DFT results

clean In₀.₅Ga₀.₅As(110), surface In atom (bonded to 3 As, and to O of the adsorbate; 0.5 Å below the adsorbate-free surface's top heavy atom) beside intact adsorbed O2, areal coverage of 0.69 per square nanometer by r2SCAN on r2SCAN+rVV10 geometries (remark: the alloy is an ordered stand-in; a bond of the surface opens) → Bader charge on In in the ground state 0.88 e, Bader atomic charge q(In) in the core-hole final state, hole charge counted 0.98 e
hydroxylated α-Al₂O₃(0001) (15.3 bridging OH/nm²), In atom (in CH3In; bonded to C, and to 3 O of the surface) of the adsorbed product of the step O-H* + O-InMe2* → (O)2InMe* + CH4 (earlier: InMe3 binds at O-H and loses Me as CH4), areal coverage of 0.73 per square nanometer by r2SCAN on r2SCAN+rVV10 geometries (remark: the product may have lower forms) → Bader charge on In in the ground state 1.66 e, Bader atomic charge q(In) in the core-hole final state, hole charge counted 2.11 e, adsorbate Bader electron gain in the core-hole state (overstates charge transfer) 0.34
an extra In atom in amorphous W64B20N16, relaxed from the largest voids, mean over sites by r²SCAN (remark: a learned potential made the glass) → net atomic charge of In from Bader analysis, saddle point of the easiest hop 0.33 e, volume enclosed by the zero-flux surfaces around In at the lowest-barrier hop's saddle point 15.8 Å3, In magmom at the transition state of the easiest hop 0 μ_B, nearest-neighbor distance of In at the saddle point of the lowest-barrier hop 2.24 Å
bixbyite-phase In₂O₃(111) after hydroxylation, with 3.4 OH/nm² in bridging positions, surface In atom (bonded to 5 O, and to O of the adsorbate; 1.7 Å below the adsorbate-free surface's top heavy atom; one of 2 alike) beside reacted acetic acid (split into C2H3O2 (on In) and H (on O)), areal coverage of 0.56 per square nanometer by r2SCAN on r2SCAN+rVV10 geometries (remark: other products may be lower) → Bader charge on In in the ground state 1.94 e, Bader atomic charge q(In) in the core-hole final state, hole charge counted 2.37 e, max–min spread in initial-state In 3d5/2 chemical shifts among like atoms 0.29 eV
zinc-blende InP, Hg_{In}, charge -1, atom: In with 4 P at 2.53 to 2.57 Å, 4.2 Å from the defect by r²SCAN → ground-state Bader charge of In 0.82 e, change in In Bader charge relative to the perfect crystal 0.00 e
bare Cu(111), In atom (bonded to 3 C, and to 3 Cu of the surface) of intact adsorbed InCp, coverage 1.14 per nm² by r2SCAN on r2SCAN+rVV10 geometries → Bader charge on In in the ground state 0.74 e, Bader atomic charge q(In) in the core-hole final state, hole charge counted 0.83 e, adsorbate Bader electron gain in the core-hole state (overstates charge transfer) 0.85
interstitial In in amorphous TiN, relaxed from the largest voids, site-averaged by r²SCAN (remark: a learned potential made the glass) → QTAIM charge of In at the equilibrium position -0.18 e
hexagonal B2 Nb1 (P6/mmm), In diffusion by exchange with a vacancy, on the Nb sublattice, in a pair with one Nb vacancy by r²SCAN → Bader charge of In in the lowest-energy configuration 1.28 e, magnetic moment of the indium atom in the minimum-energy configuration 0 μ_B, ΔV_rel (ground state) 0.2 Å3, minimum In-B distance in the ground state 2.36 Å, minimum In-Nb distance in the ground state 2.99 Å